First-principles data

perovskite CaTiO3 with 3 Ti replaced by Sn in a supercell of 8 formula units, space group P1, single quasi-random configuration, relaxed stress-free cell, referred to pseudocubic axes a ≤ b ≤ c by LDA (remark: not checked against measurements; the cell is polar, so this may be a frozen ferroelectric's response; includes local shifts around the defects) -> formal-charge ionic polarization 3.3 μC cm⁻²
non-crystalline Al2O3 with 7.2 surface OH groups per square nanometer, Mo(CO)6 adsorbed on a full inhibitor layer of benzenethiol (bound by PhSH + OH* → C6H5S* + H2O; 2.7 per nm²), in-plane cell area 1.11 nm², pressure of the gas 10 Pa by transition-state theory on ωB97M-V//r2SCAN+rVV10 (remark: not checked against measurements; one patch of a glass that a learned potential made; the slab has a lower form; with estimated vibrations) -> log10 of the equilibrium fractional coverage of the molecular (non-dissociated) precursor state at 250 °C, ignoring its reactions -4.6
zinc-blende boron monophosphide (#216), Ge dopant on a P site (GeP), each chemical potential set to the energy per atom of the pure element by r2SCAN with HSE06 band edges (remark: not checked against measurements) -> defect formation energy at mid-gap 1.96 eV, defect charge state q (E_F at midgap) -1 e
C-doped tetragonal ZrO2 (P42/nmc) with 6.25% of the cation sites substituted, cell and ions relaxed to zero stress, single Zr30C2O64 SQS cell by r2SCAN+rVV10 (remark: this method missed its lab check; the tetragonal cell is distorted, and is tetragonal only on average) -> relative energy (polar Pca2_1 phase = 0) 7.8 meV per formula unit
CoSi (cobalt monosilicide) (#198), Mn dopant on a Co site (MnCo) by RPBE (remark: not checked against measurements; it's magnetic in only some functionals) -> formation energy relative to the most stable Mn site in the extreme Co-rich limit, where a native defect has zero formation energy 1.09 eV, formation energy relative to the most stable Mn site in the extreme Si-rich limit, where a native defect has zero formation energy 0.00 eV, defect formation energy relative to the lowest-energy Mn site, with chemical potentials halfway between their extremes 0.00 eV
gaseous SnMe3(NHMe), name: trimethyl(methylamido)tin by ωB97X-D3(BJ) -> Hirshfeld charge q(Sn) 0.56 e, charge per CH3 ligand (Hirshfeld) -0.11 e, Hirshfeld charge on the methylamido ligand -0.20 e
gas-phase dissociative ionization e⁻ + Ni(MeCp)H → NiH⁺ + MeCp + 2 e⁻ by ωB97M-V//ωB97X-D3(BJ) (remark: not checked against measurements) -> thermochemical threshold E_th(0 K) 11.23 eV
non-crystalline Ga-Zn oxide of metal composition Ga:Zn = 1:5, Zn atom (bonded to 4 O; 3.31 Å from the defect) at interstitial H (charge -1; as H on metal; nearest metals Zn at 1.6 Å, Zn at 2.7 Å, Zn at 2.8 Å, Zn at 3.0 Å and Zn at 3.2 Å) by HSE06 on r2SCAN geometries (remark: such values missed their lab check; a learned potential made the glass; usually not the lowest form at this charge; includes a lasting rearrangement of the glass) -> ⁶⁷Zn quadrupole coupling constant (C_Q) -22.2 MHz
amorphous indium gallium zinc oxide with an atomic ratio of In:Ga:Zn = 2:2:1, O atom (bonded to 3 In and 1 Ga; 3.33 Å from the defect) at interstitial H (charge -1; as a hydroxyl; nearest metals Ga at 2.7 Å, Zn at 2.7 Å, In at 2.9 Å, In at 2.9 Å and In at 3.1 Å) by r2SCAN (remark: not checked against measurements; a learned potential made the glass; metals trap two of the electrons, and in HSE06 such forms are almost never as stable as charge +1; without the cell's charged background, about 0.2 eV higher per unit of positive charge; with the core hole its sign may differ) -> initial-state O 1s core-level shift (CLS) from the mean O binding energy in the defect-free film -0.29 eV, initial-state chemical shift of the O 1s XPS binding energy from the same atom's defect-free value -0.13 eV
reaction TiCl2Br(g) → TiCl2(g) + Br(g) by ωB97M-V//ωB97X-D3(BJ) (remark: not checked against measurements) -> D_0 3.63 eV
alpha-cristobalite SiO2 (101) surface carrying 4.9 × 10¹⁴ single silanols/cm², band of the Si-O stretch of OH bonded to Si (mixed with the motion of the slab's own bonds; one mode per cell) at the reacting site after the step O-H* + GaMe3 → O-GaMe2* + CH4, lateral cell size 1.6 nm² by r2SCAN+rVV10 (remark: such values missed their lab check in r2SCAN+rVV10; the product may have lower forms) -> wave number (harmonic) 921 cm^-1, ω_harm (D in place of H) 925 cm^-1
free pair of neutral xenon and lanthanum atoms, zero of energy at infinitely separated atoms, lowest electronic state obtained by scalar-relativistic ωB97M-V (remark: not checked against measurements) -> interaction energy at a separation of 2.4 Å 3.342 eV, interaction energy at a separation of 2.6 Å 1.599 eV, interaction energy at a separation of 2.8 Å 0.729 eV, interaction energy at a separation of 3 Å 0.317 eV, interaction energy at a separation of 3.25 Å 0.109 eV, interaction energy at a separation of 3.5 Å 0.039 eV
amorphous InGaZnO4 of low density (5.24 g/cm³), O atom (bonded to 2 In and 2 Zn; 3.37 Å from the defect) at interstitial H (charge +1; as a hydroxyl; nearest metals Zn at 2.5 Å, Zn at 2.6 Å, Zn at 2.6 Å, In at 2.7 Å and In at 3.2 Å) by r2SCAN (remark: such values missed their lab check; a learned potential made the glass; includes a lasting rearrangement of the glass) -> C_Q (e²qQ/h) of ¹⁷O -1.65 MHz, electric field gradient asymmetry parameter 0.65
gas-phase dissociation HfCl3(OMe)⁻ → HfCl3 + OCH3⁻ by ωB97M-V//ωB97X-D3(BJ) (remark: not checked against measurements) -> dissociation energy at 0 K 4.50 eV
gas-phase dissociative ionization e⁻ + RhCp(CO) → RhCp⁺ + CO + 2 e⁻ by ωB97M-V//ωB97X-D3(BJ) (remark: not checked against measurements; a ground state's spin is unsure) -> thermochemical threshold E_th(0 K) 8.26 eV
the gas-phase reaction Si5H12 + HF → Si(SiH3)3F + SiH4 by transition-state theory on ωB97M(2)//PBE0-D3(BJ) (remark: not checked against measurements; the barrier from the reactants' complex may be much higher) -> log10 of the rate per molecule in s⁻¹ at a co-reactant partial pressure of 100 Pa and 200 °C -15.3, log10 of the rate per molecule in s⁻¹ at a co-reactant partial pressure of 100 Pa and 300 °C -11.9, log10 of the rate per molecule in s⁻¹ at a co-reactant partial pressure of 100 Pa and 400 °C -9.4
3-atom Ag cluster on Ru(0001), with a full layer of H in fcc hollows, lowest total energy among the structures sampled, no cluster-surface reaction by r2SCAN+rVV10 (remark: this method missed its lab check) -> energy gain per atom on clustering of isolated adatoms (positive if clustering is favourable) 0.30 eV, detachment energy of one atom to an isolated adatom 0.69 eV, formation energy per atom with respect to bulk metal 0.87 eV, E_b = (E_slab + n E_atom − E_cluster/slab)/n 2.30 eV
aqueous half-reaction [MoCl4(H2O)2] + e⁻ ⇌ [MoCl4(H2O)2]⁻ by r2SCAN-D4/SMD//B3LYP-D4 with 12 explicit outer waters (remark: the method's mean absolute error on like measurements is 0.30 V) -> standard redox potential (vs. SHE) 0.37 V
the second intermediate in the aqueous cleavage of the Sn-O bond of Sn(OH)3-OSn(OH)3 (a cluster model of SnO2) by two HF, 3 further explicit waters, etchant at 1 mol/L, its parts already together, a path on which the metal first binds the new group; at this point: with the bond whole and a new group other than water on the metal by ωB97M-V/SMD//B3LYP-D4 -> Wiberg index of the scissile Sn–O bond to the leaving group 0.40, IAO partial charge of the central Sn 2.04 e, q_IAO(leaving O) -0.86 e
the gas-phase dissociative ionization e⁻ + CF3CF=CH2 → CF3CFCH + H⁺ + 2 e⁻, parent molecule: 2,3,3,3-tetrafluoropropene by ωB97M-V//ωB97X-D3(BJ) -> thermochemical threshold E_th(0 K) 18.40 eV
sublimation Zn2(C10H14NO)2(Et)2(s) → Zn2(C10H14NO)2(Et)2(g) (C10H14NO has SMILES Cc1cccc(CC(C)(C)[O-])n1), molecular crystal, space group P1, 1 formula unit per primitive cell by rev-vdW-DF2 (remark: this method missed its lab check on differences between like compounds; this functional's sublimation energies depend on the pseudopotentials) -> magnitude of the static lattice energy (vibrations neglected) 168.9 kJ mol⁻¹, heat of sublimation at 298 K (approximated as static energy − 2RT) 163.9 kJ mol⁻¹, rigid-molecule static sublimation energy (in-crystal molecular geometry) 179.2 kJ mol⁻¹, monomer relaxation energy E(optimized) − E(crystal geometry) -10.3 kJ mol⁻¹
elementary step BHF2* + * → BHF* + F* on Rh(111) by r2SCAN+rVV10//rev-vdW-DF2 (remark: the same calculation in rev-vdW-DF2 missed its lab check; only an estimate, as no saddle converged; the slab's lower magnetic state isn't used; a reactant or product has no intact minimum) -> E_TS relative to the gas-phase reactant -0.23 eV
free pair of neutral antimony and mercury atoms, lowest-energy electronic state found by scalar-relativistic r2SCAN -> energy of the next electron configuration found above the lowest at 1.3 Å separation 0.89 eV, energy of the next electron configuration found above the lowest at 2 Å separation 0.73 eV, energy of the next electron configuration found above the lowest at 2.2 Å separation 0.27 eV, energy of the next electron configuration found above the lowest at 2.4 Å separation 0.12 eV, energy of the next electron configuration found above the lowest at 2.6 Å separation 0.46 eV, energy of the next electron configuration found above the lowest at 2.8 Å separation 0.74 eV
Zn-Zr co-doped h-BN-like AlN (4.17% Zn, 4.17% Zr of cation sites), constrained to be planar, cell and ions relaxed to zero stress, single Al44Zn2Zr2N48 SQS cell by PBEsol (remark: the same calculation in HSE06 missed its lab check) -> calculated bandgap energy (counting any defect levels) 2.71 eV